Calculated properties

1. zinc-blende cadmium telluride, complex of Na at the Cd position and In at the Cd position, charge 0, atom: Te with 1 In at 2.78 Å, 2 Cd at 2.85 Å and 1 Na at 2.98 Å, 2.8 Å from the defect: r²SCAN Te Bader charge q (ground state) -0.70 e, Te Bader charge variation ΔQ with respect to the perfect lattice -0.09 e